{"formula": "Tl3GeF7", "sg": "P4/mbm, No. 127", "case": "-0.8% (001) biaxial strain", "xc": "DFT-r2SCAN", "effective mass of electrons [m0]": 0.51}
{"formula": "anhydrite (CaSO4)", "case": "uniaxial [100] strain of -1.6%", "xc": "DFT-PBEsol", "effective mass of electrons [m0]": 0.52}
{"formula": "SnGeSe2", "sg": "Pmc21, No. 26", "case": "uniaxial [100] strain of +2%", "xc": "rev-vdW-DF2", "remark": "doubtful", "effective mass of electrons [m0]": 0.22}
{"formula": "GaCuSTe", "sg": "I212121, No. 24", "case": "-1.6% (010) biaxial strain", "xc": "PBE+D3(BJ)", "remark": "doubtful: the gap is so narrow that the bands may be inverted", "effective mass of electrons [m0]": 0.06}
{"formula": "AlInN2", "sg": "Cm, No. 8", "case": "uniaxial [010] strain of +3.6%", "xc": "DFT-PBE", "effective mass of electrons [m0]": 0.15}
{"formula": "BiSbSeTe2", "case": "2D form, uniaxial strain of +4.5% in the sheet plane, transverse to the shortest primitive vector, no Poisson relaxation", "xc": "GLLB-SC", "effective mass of electrons [m0]": 0.11}
{"formula": "Ti2N2O", "sg": "Cmc21", "xc": "PW91", "effective mass of electrons [m0]": 0.93}
{"formula": "thortveitite-type Ca2As2O7", "xc": "DFT-PBE", "effective mass of electrons [m0]": 0.54}